Calculated properties

RhIrO4 (Cmmm), (010) surface, 9.5 Å film / GGA-PBEsol / γ_surf: 1.4 J/m^2
orthorhombic GaAl2As3(010) surface (Imm2), 6.1-Å-thick slab / GGA-PBE / γ_surf: 0.8 J/m^2
tetragonal HfZr2N3(110) surface (I4/mmm), 4.5-Å-thick slab / r²SCAN (remark: doubtful: it includes the strain energy of another functional's geometry) / γ_surf: 1.6 J/m^2
SrCaTi2O6 (I-42m), (100) surface, 10.8 Å film / GGA-PBE (remark: doubtful: it includes the strain energy of another functional's geometry) / γ_surf: 0.9 J/m^2
tetragonal scheelite BiVO4 (I41/a), (001) surface, 8.8 Å film / PET-MAD-S 1.6 (machine-learned potential) / γ_surf: 0.5 J/m^2
cubic TiAg3(111) surface (Pm-3m), 4.7-Å-thick slab / LDA (VWN) (remark: doubtful: it includes the strain energy of another functional's geometry) / γ_surf: 1.2 J/m^2
PdGa2Al2Ge (R3m), (11-20) surface, 8.6 Å film / GGA-PBEsol / γ_surf: 0.9 J/m^2
TiGeO4 (Cmmm), (010) surface, 9.6 Å film / SevenNet-0+D3(BJ) (machine-learned potential) / γ_surf: 1.2 J/m^2
orthorhombic TiMoCu2(010) surface (Pmn21), 9.6-Å-thick slab / EAM (force field) / γ_surf: 1.3 J/m^2
rhombohedral ZnSnCTe(11-20) surface (R3m), 3.8-Å-thick slab / DFT-LDA (remark: doubtful: it includes the strain energy of another functional's geometry) / γ_surf: 0.4 J/m^2
Nb (Im-3m), (111) surface, 5.6 Å film / EAM (force field) / γ_surf: 2.5 J/m^2 [observed: Nb (Im-3m): mean surface energy = 2.1 J/m² (high temperature, near melting point)]
monoclinic Nb4V2C3N3(100) surface (C2/m), 4.6-Å-thick slab / PET-OMat-S (machine-learned potential) / γ_surf: 2.3 J/m^2
tetragonal LiGe(001) surface (I41/amd), 22.9-Å-thick slab / GGA-PBE (remark: doubtful: it includes the strain energy of another functional's geometry) / γ_surf: 0.4 J/m^2
trigonal La3LuO6(11-20) surface (P3m1), 5.8-Å-thick slab / GGA-PBE / γ_surf: 1.0 J/m^2
ZB indium(III) phosphide(110) surface, 8.3-Å-thick slab / PBE+D3(BJ) / γ_surf: 0.8 J/m^2 [observed: surface energy = 0.86 J/m² (single crystal, (110) face, indentation bend fracture)]
C54 titanium disilicide(001) surface, 4.3-Å-thick slab / DFT-LDA (remark: doubtful: it includes the strain energy of another functional's geometry) / γ_surf: 2.2 J/m^2
AgZn2 (P63/mmc), (10-10) surface, 4.4 Å film / MACE-MPA-0 (machine-learned potential) / γ_surf: 0.7 J/m^2
cubic Fe3Sn(110) surface (Fm-3m), 6.3-Å-thick slab / RPBE (remark: doubtful: it includes the strain energy of another functional's geometry) / γ_surf: 1.6 J/m^2
tetragonal In2AlAs3(100) surface (I-4m2), 4.3-Å-thick slab / RPBE+D3 (remark: doubtful: it includes the strain energy of another functional's geometry) / γ_surf: 0.6 J/m^2
orthorhombic MoCr2Ge6(001) surface (C222), 13.4-Å-thick slab / r²SCAN (remark: doubtful) / γ_surf: 1.3 J/m^2
β-gallia(100) surface, 11.9-Å-thick slab / GGA-PBE (remark: doubtful: it includes the strain energy of another functional's geometry) / γ_surf: 0.4 J/m^2
rhombohedral ordered AlP0.8As0.2(11-20) surface (R3m), 7.9-Å-thick slab / SevenNet-l3i5 (machine-learned potential) / γ_surf: 0.8 J/m^2
Li2CaGeO4 (I-42m), (100) surface, 7.7 Å film / rigid-ion Morse (force field) / γ_surf: 1.2 J/m^2
trigonal Al5GaN6(10-10) surface (P31m), 14.1-Å-thick slab / PW91 (remark: doubtful: it includes the strain energy of another functional's geometry) / γ_surf: 2.3 J/m^2
NbMo5 (Cmmm), (010) surface, 20.0 Å film / GGA-PBEsol (remark: doubtful: it includes the strain energy of another functional's geometry) / γ_surf: 3.1 J/m^2
TaN (P-62m), (10-10) surface, 15.0 Å film / MACE-MPA-0 (machine-learned potential) / γ_surf: 2.7 J/m^2
FeGa3 (P42/mnm), (100) surface, 15.4 Å film / PET-OMat-S+D3(BJ) (machine-learned potential) / γ_surf: 2.0 J/m^2
InAl2As2Sb (Imm2), (010) surface, 8.5 Å film / r2SCAN+D3(BJ) (remark: doubtful: it includes the strain energy of another functional's geometry) / γ_surf: 0.8 J/m^2
orthorhombic nickel germanide(100) surface (Pnma), 5.4-Å-thick slab / SevenNet-0 (machine-learned potential) / γ_surf: 1.2 J/m^2
Ti2NbN3 (I4/mmm), (001) surface, 19.4 Å film / GGA-PBE / γ_surf: 1.3 J/m^2
orthorhombic hafnium orthosilicate(010) surface (Cmmm), 6.5-Å-thick slab / GGA-PBEsol / γ_surf: 1.1 J/m^2
NbP2 (C2/m), (100) surface, 11.6 Å film / GGA-PBEsol / γ_surf: 2.4 J/m^2